Calculated properties

rutile TiO<sub>2</sub> with 2 Y_Ti and 1 V_O per 8-f.u. cell, lowest arrangement found, (110) film clamped to the lattice of MoO2, space group C2
functional: LDA
remark: not checked against measurements; the rutile cell is partly reconstructed; functionals give different space groups; for one orientation of the dopants; the film keeps a shear from its dopants' order
in-plane strain imposed via the basal lattice parameter (positive = tensile): 2.52 %
in-plane misfit strain from the c lattice constant (tensile positive): -11.03 %

second intermediate in Si–Ge bond cleavage of Si(GeH<sub>3</sub>)(SiH<sub>3</sub>)(OH)-GeH<sub>3</sub> (SiGe cluster model) by HF in water, 3 further explicit waters, etchant at 1 mol/L, associative path; at this point: with the bond broken and a new group on the center
functional: B3LYP-D4/C-PCM
silicon–germanium separation along the bond to the leaving group: 4.220 Å
interatomic distance between Si and F in the new bond: 1.643 Å
angle θ between the newly formed bond and the bond to the leaving group (LG): 109 deg

amorphous In-Zn-O with In:Zn = 1:5, O atom (bonded to 1 In and 3 Zn at 1.94 to 2.17 Å), defect-free, quenched sample 4
functional: r2SCAN
remark: such values missed their lab check; a learned potential made the glass; the sign means little, as η is near 1
¹⁷O quadrupole coupling constant (C_Q): 2.61 MHz
electric field gradient asymmetry parameter: 0.92

tungstenite (WS<sub>2</sub>) (space group P6<sub>3</sub>/mmc, No. 194), Nb–N defect pair (NbW–NS), 2H polytype, at the measured lattice, charge 0, Cs symmetry, local vibrational mode: the highest of 5
functional: PBEsol
harmonic frequency: 622 cm⁻¹

gas-phase dissociative electron attachment e⁻ + Ti(OMe)3(OSiMe3) → Ti(OMe)2(OSiMe3) + OCH3⁻
functional: PBE0-D3(BJ)//ωB97X-D3(BJ)
remark: not checked against measurements
E<sub>th</sub> (thermochemical, 0 K): 2.51 eV

amorphous Ga-Zn-O with Ga:Zn = 1:5, O atom (bonded to 4 Zn; 2.94 Å from the defect) at interstitial H (charge -1; as H on metal; nearest metals Zn at 1.6 Å, Zn at 1.7 Å, Zn at 2.4 Å, Zn at 2.4 Å and Zn at 3.0 Å)
functional: r2SCAN
remark: not checked against measurements; a learned potential made the glass; usually not the lowest form at this charge; without the cell's charged background, about 0.2 eV higher per unit of positive charge; with the core hole its sign may differ
initial-state ΔBE(O 1s) vs. the O mean in the defect-free film: -0.48 eV
initial-state contribution to the O 1s binding energy shift, referenced to the same atom with no defect present: 0.13 eV

zircon (ZrSiO<sub>4</sub>), P–F defect pair (PSi–FO), charge +1, spin 1/2, about Cs symmetry, nucleus: P with 3 O at 1.54 Å, part of the defect and with the most spin
functional: DD-PBE0 on HSE06 geometries
remark: this charge is never the stable one; the isotropic part lacks core polarization
isotropic ³¹P hyperfine coupling constant: 2428 MHz
³¹P anisotropic hyperfine coupling constant b (A∥ = a + 2b): 173 MHz

hydrogen interstitial defect in a-In-Sn-O, In/Sn = 5/1, 155-atom sample no. 3
functional: HSE06
remark: a learned potential made the glass; not checked against measurements; the RPA puts such levels lower in energy
(+1/-1) transition level below the conduction band minimum (most stable site for each charge state, hydride only for charge -1): -1.39 eV
trap depth below E<sub>C</sub> of the (+1/-1) level, with the energetically preferred site taken for each charge: -0.85 eV

rhombohedral LaAlO<sub>3</sub> (space group R-3c, No. 167), Ni-on-Al substitution (NiAl), net spin 1 μB at charge 0 and 2 μB at charge -1
functional: r2SCAN
remark: this method missed its lab check
charge-state transition level (0/−1) referenced to the VBM: 1.27 eV
charge-state transition level (0/−1) under the CBM: 3.12 eV

SiO<sub>2</sub>-on-silicon system with (110) substrate orientation, Si atom (bonded to 1 H at 1.48 Å, 1 O at 1.77 Å and 2 Si at 2.29 to 2.30 Å; bonded to the added H; 1.0 Å into the Si from the interface) at interstitial H (charge +1; 0.1 Å into the amorphous SiO2 from the interface) in a stack
functional: HSE06 ΔSCF
remark: atoms' shifts narrowly missed their lab check; one small model of the interface; the frozen core made Si's shifts 12% too large in test molecules
ΔE<sub>B</sub>(Si 2p) referenced to the mean E<sub>B</sub> inside the Si without the defect: 1.65 eV

RuOF<sub>4</sub> + SiH<sub>2</sub>Cl<sub>2</sub> → Ru(SiH<sub>2</sub>ClO)ClF<sub>4</sub> (addition, gas phase)
functional: PW6B95-D3(BJ)//ωB97X-D3(BJ)
remark: not checked against measurements; spin-contaminated; a species has a lower, rearranged form
H(products) − H(reactants) at 298 K: 7.3 kJ mol⁻¹

gaseous SiCl2(OtBu), name: (tert-butoxo)dichlorosilicon
functional: G0W0@ωB97X-D3(BJ)//ωB97X-D3(BJ)
remark: not checked against measurements
electron binding energy of occupied level 19, numbered downward from the highest with degenerate levels taken together: 16.0 eV
electron binding energy of occupied level 20, numbered downward from the highest with degenerate levels taken together: 16.1 eV
electron binding energy of occupied level 21, numbered downward from the highest with degenerate levels taken together: 17.2 eV
electron binding energy of occupied level 22, numbered downward from the highest with degenerate levels taken together: 19.7 eV
electron binding energy of occupied level 23, numbered downward from the highest with degenerate levels taken together: 22.9 eV
electron binding energy of occupied level 24, numbered downward from the highest with degenerate levels taken together: 25.1 eV

Si, S–As defect pair (SSi–AsSi), charge 0, spin 1/2, about Cs symmetry, nucleus: As with 3 Si at 2.37 Å, part of the defect, 4.01 Å from the atom with the most spin
functional: HSE06
remark: the cell is far too small for this state; rough, as it's sensitive to the k-mesh; the isotropic part lacks core polarization; in a test radical the isotropic part was over 25% off the all-electron value
⁷⁵As isotropic hfcc: 116 MHz
⁷⁵As anisotropic hyperfine constant b (A∥ = a + 2b): 0.55 MHz

amorphous Nb2O5, reaction Nb-O + NH3 → Nb-NH2 + H-O of one molecule with one Nb-O bond, at one 2.01 Å bond picked as typical, with the attacked Nb bonded to 5 O, and the leaving O to 3 Nb at angles of 105° and 124° to the bond
functional: r2SCAN on r2SCAN+rVV10 geometries
remark: not checked against measurements; a learned potential made the glass; other bonds change too; the search is unsure in glasses with a metal
energy of the pre-reaction complex relative to the gas-phase molecule and the bare glass: 0.24 eV

methanol on clean Nb(110), coverage 0.81 per nm², reacted: split into CH3O (on Nb) and H (on Nb), 1 O-H bond opened
functional: RPBE
remark: the same calculation in r2SCAN+rVV10 missed its lab check; other products may be lower
ΔE<sub>ads</sub>, reactive, from the gas phase (exothermic < 0): -1.83 eV

Cl on O's site in amorphous In-Ga-Zn oxide (In:Ga:Zn = 3:1:1), at an O site originally bonded to Zn at 2.00 Å, Zn at 2.06 Å, In at 2.12 Å, In at 2.21 Å
functional: HSE06
remark: a learned potential made the glass; not checked against measurements; one site in one model
Fermi level, counted upwards from the conduction band minimum, at which the ion takes two electrons and parts into a neutral O vacancy and a distant ion (charge +1): 0.82 eV